DFT results

Task: estimate the LAK on r2SCAN geometries result for the metal atom (of those within 4 Å) whose 1s level changes most at an O vacancy (charge +2) in amorphous In-Ga-Zn-O (In:Ga:Zn = 5:1:6) (remark: such values missed their lab check; a learned potential made the glass; some sites include a lasting rearrangement of the glass).
Answer: zinc-67 quadrupolar coupling magnitude C_Q averaged across 8 sites where the atom is zinc 31.6 MHz, min abs(C_Q) of ⁶⁷Zn over 8 sites where the atom is Zn 15.8 MHz, greatest magnitude of C_Q = e²qQ/h for ⁶⁷Zn among 8 sites where the species is Zn 52.8 MHz and ⁶⁷Zn C_Q magnitude std. dev. (1σ, 8 Zn sites) 14.5 MHz

Task: estimate the ωB97X-D3(BJ) result for gaseous Si(nPr)F3⁻ (doublet, anion of: trifluoro(propyl)silane) (remark: the ion is at best metastable).
Answer: largest ∠F–Si–F 163 deg

Q: What does HSE06 + Boltzmann transport with a constant mean free path give for BaZnGe [P6₃/mmc] (at the r2SCAN equilibrium geometry) (remark: the same calculation in r2SCAN missed its lab check; the mean Hall coefficient's sign depends on the scattering that is assumed; so anisotropic that a polycrystal's value can lie far from the mean)?
A: The ordinary RH at 295 K (H ∥ a, low-field limit, negative if electron-like) is -42.9 ×10⁻¹⁰ m³/C, the low-field ordinary Hall coefficient RH at 295 K for B ∥ c is 17.4 ×10⁻¹⁰ m³/C and the directional mean of the ordinary Hall coefficient for ωcτ ≪ 1 at 295 K (RH < 0 for electrons) is -22.8 ×10⁻¹⁰ m³/C.

Q: What does r²SCAN give for an extra Hg atom in amorphous Pd78Cu6Si16 (relaxed from the largest voids, mean over sites) (remark: this method missed its lab check; a learned potential made the glass; single hops understate the barrier to diffusion)?
A: The lowest single-hop migration barrier is 0.70 eV.

Task: estimate the ωB97M-V//ωB97X-D3(BJ) result for the gas-phase ion-pair formation e⁻ + GeH3(SMe) → GeH2(SMe)⁺ + H⁻ + e⁻ (remark: not checked against measurements).
Answer: Eth (thermochemical, 0 K) 9.63 eV

Q: What does r2SCAN+rVV10//rev-vdW-DF2 give for Ir(hfac) adsorbed on Ir(211) (hfac: hexafluoroacetylacetonate) (remark: the same calculation in rev-vdW-DF2 missed its lab check)?
A: The energy of formation from Ir(s), H₂O(g), CH₄(g), HF(g) and H₂(g) is 8.42 eV.

Task: estimate the B2GP-PLYP-D3(BJ)//ωB97X-D3(BJ) result for the gas-phase dissociative ionization e⁻ + SbO2(OH) → SbO2⁺ + OH + 2 e⁻ (remark: not checked against measurements; a ground state's spin is unsure).
Answer: Eth (thermochemical, 0 K) 13.15 eV

Q: What does r2SCAN ΔSCF give for a Ga atom (neighbours O at 1.78, 1.84 and 1.85 Å; H at 1.61 Å; nearest metal Ga at 2.80 Å; 1.61 Å from the defect) at an O vacancy holding two H (charge 0; as two H on metals; the missing O was bonded to 3 Ga; nearest metals Ga at 1.6 Å, Ga at 2.0 Å, Ga at 2.1 Å, Ga at 3.5 Å and Ga at 3.5 Å) in a-GaZnO (Ga:Zn = 5:1) (remark: not checked against measurements; a learned potential made the glass)?
A: The Ga 2p binding energy relative to the average for gallium in the defect-free film is 0.14 eV.

Q: What does LDA give for wurtzite-type AlN with strontium substituted on 25% and hafnium on 25% of the cation sites (cell and ions relaxed to zero stress, single Al₂₄Sr₁₂Hf₁₂N₄₈ SQS cell) (remark: the same calculation in r2SCAN+rVV10 missed its lab check)?
A: The optical dielectric constant normal to the c-axis is 6.00 and the ε∞,∥ is 6.12.

Task: estimate the r²SCAN result for B-doped wurtzite GaN with B on 8.33% of cation sites ((0001) film biaxially strained by +3%, one Ga₄₄B₄N₄₈ SQS, P reversal in 48 f.u., lowest path found, path unconstrained) (remark: not checked against measurements).
Answer: polarization reversal barrier 94.6 meV per formula unit

Task: estimate the r2SCAN+rVV10//rev-vdW-DF2 result for HCO* on Co/Si-terminated CoSi(100) (remark: the same calculation in rev-vdW-DF2 missed its lab check; some starts fell apart, so it may be short-lived; the slab's lower magnetic state isn't used).
Answer: ΔEf (vs. CH₄(g), H₂O(g), H₂(g)) 1.34 eV

Task: estimate the HSE06 result for a vanadium interstitial defect in zinc blende Si₀.₅Ge₀.₅ [F-43m] (ordered alloy, lowest-energy configuration for each charge state) (remark: the spin is unsure; not checked against measurements).
Answer: transition level ε(+2/+1) measured from the VBM 0.42 eV, pressure coefficient of the (+2/+1) transition level relative to the valence band maximum -6 meV/GPa and pressure coefficient of the energy separation from the (+2/+1) level up to the CBM -12 meV/GPa

Q: What does r2SCAN+rVV10 give for the reaction Ti(NMe2)4 → C8H23N4Ti* + H* (by C-H scission; Ti(NMe2)4 = tetrakis(dimethylamido)titanium) at a full inhibitor layer of bis(dimethylamino)dimethylsilane (bound by SiMe2(NMe2)2 → SiC6H17N2* + ½ H2; 1.9 per nm²), less one molecule per cell, on clean ruthenium (0001) surface (supercell area of 1.57 nm²)?
A: The Bader net atomic charge of the reacting C at the saddle point is 0.28 e and the Bader net atomic charge of the reacting H at the saddle point is -0.09 e.

Q: What does a collision-limit estimate on r2SCAN-D4//PBE0-D3(BJ) give for the gas-phase reaction [Ge(NH2)2]2 → 2 Ge(NH2)2 (remark: not checked against measurements)?
A: The log10 of the upper limit to the high-pressure-limit rate constant (s⁻¹) at 200 °C is 10.4, the log10 of the upper limit to the high-pressure-limit rate constant (s⁻¹) at 300 °C is 11.9 and the log10 of the upper limit to the high-pressure-limit rate constant (s⁻¹) at 400 °C is 13.0.

Q: What does transition-state theory on r2SCAN+rVV10 give for methoxo(methyl)bis(methylcyclopentadienyl)hafnium adsorbed on a full inhibitor layer of butylphosphonic acid (bound by BuPO3H2 → PC4H10O3* + ½ H2; 5.4 per nm²), less one molecule per cell, on clean copper (111) surface (supercell area of 1.48 nm²) (remark: not checked against measurements; the reference layer relaxed to a lower form; with estimated vibrations)?
A: The common logarithm of k_des in s⁻¹ for the molecularly adsorbed species leaving intact at 150 °C is 12.8.

Q: What does B2GP-PLYP-D3(BJ)//ωB97X-D3(BJ) give for the polar dissociation of an isolated FeBr(CO) molecule to FeBr⁻ and CO⁺ by electron impact (remark: not checked against measurements)?
A: The Eth (thermochemical, 0 K) is 14.34 eV.

Task: estimate the r²SCAN result for an O atom (bonded to 2 Ga and 1 Zn; 3.54 Å from the defect) at an O vacancy (charge +2; the missing O was bonded to 2 In and 1 Ga; nearest metals Ga at 2.2 Å, In at 2.5 Å, In at 2.6 Å, Ga at 3.1 Å and In at 3.4 Å) in amorphous In-Ga-Zn-O (In:Ga:Zn = 1:4:1) (remark: such values missed their lab check; a learned potential made the glass).
Answer: ¹⁷O quadrupolar coupling constant C_Q 4.97 MHz and electric field gradient asymmetry parameter 0.31

Task: estimate the PBEsol on r2SCAN+rVV10 geometries result for a wurtzite GaN(0001) thin-film capacitor with its top and bottom Al(111) electrodes shorted together (8 cation planes thick, fcc Al strained to fit the film, single domain) (remark: the same calculation in r2SCAN+rVV10 missed its lab check; an electrode reconstructed; an interface reacted; sensitive to the k-mesh; includes any change in the interface's bonding).
Answer: change in electron Schottky barrier height on polarization reversal (P away from minus toward the electrode) -0.15 eV

Q: What does PBEsol give for the band of the Si-H stretch of SiH bonded to Ge and two Si (2 modes per cell) at the reacting site before the step H* + H* → H2(g) (at two bonded surface atoms (Si-H and Ge-H)) on (110)-oriented Si with H surface termination (simulation cell of 1.3 nm²) (remark: not checked against measurements; rough, from few k-points)?
A: The sum of the two in-plane components of the infrared intensity per cell is 130 km/mol.

Task: estimate the B2GP-PLYP-D3(BJ)//ωB97X-D3(BJ) result for the gas-phase electron-impact dissociative ionization CoO(OH)₂ + e⁻ → O⁺ + Co(OH)₂ + 2e⁻ (remark: not checked against measurements).
Answer: Eth (thermochemical, 0 K) 15.26 eV

Q: What does harmonic transition-state theory on rev-vdW-DF2 give for the reaction C2H5* → CH3* + CH2* on Rh(211) (remark: this method missed its lab check on barriers)?
A: The log10 kf(200 °C) in s⁻¹ is 3.3, the log10 kf(300 °C) in s⁻¹ is 5.0, the log10 kf(400 °C) in s⁻¹ is 6.2 and the log10 of the reverse rate coefficient in s⁻¹ per surface site at 300 °C, for unit coverages of the reacting species is 3.6.

Task: estimate the HISS result for N replacing O, plus added F, near the interface of an amorphous Al₂O₃ layer on amorphous InGaZnO₄ (d_int = 2.5 Å (in a-InGaZnO₄, from interface #1)) (remark: one site in one model; includes a wider rearrangement of the stack; the same calculation in HSE06 missed its lab check).
Answer: ε(+2/+1) − E_VBM, a-InGaZnO₄ 1.71 eV

Q: What does LAK on r2SCAN geometries give for an O atom (neighbours Ga at 1.88 Å (which has 4 O), Ga at 1.89 Å (3 O), Ga at 1.92 Å (4 O); 3.13 Å from the defect) at an O vacancy (charge +1; the missing O was bonded to 3 Ga; nearest metals Ga at 1.8 Å, Ga at 1.8 Å, Ga at 2.6 Å, Ga at 3.5 Å and Ga at 3.5 Å) in amorphous Ga-Zn oxide (Ga:Zn = 2:1) (remark: a learned potential made the glass; this form is never the stable one in HSE06)?
A: The site-projected s spin magnetisation (PAW sphere) is 0.006 electrons and the p component of the local spin magnetization in the PAW sphere is 0.061 electrons.

Q: What does CCSD(T)//ωB97X-D3(BJ) give for the gas-phase dissociation TiOF2 → TiOF + F (remark: not checked against measurements; some of this molecule's thresholds have a large triples correction)?
A: The bond dissociation energy at 0 K is 6.56 eV.